Computed values

AuCl (I4/mmm) was studied in LDA, where its mean density of states in a window of roughly ±0.2 eV centred on E<sub>F</sub> equals 0.299 states/eV per atom and its avg. Fermi velocity v<sub>F</sub> equals 7.105 10⁵ m/s.
Within PBE+D3(BJ), Sb<sub>4</sub>Se<sub>3</sub>Te<sub>3</sub> (P-1) (ε<sub>biax</sub> = +2% in the (001) plane) (remark: doubtful: it relaxed to a cell whose proportions differ from the given one's by over 8%) is found to have a theoretical bandgap energy of 0.00 eV. Experiment gives unstrained Sb2Se1.5Te1.5 (alloy) an optical gap of 0.09 eV (optical properties).